Simulation summary

A Zn atom (bonded to 5 O at 2.00 to 2.29 Å) in glassy InGaZnO4 (defect-free, quenched sample 6) was studied in LAK on r2SCAN geometries (remark: such values missed their lab check; a learned potential made the glass), where its quadrupole coupling C_Q of ⁶⁷Zn equals 10.0 MHz.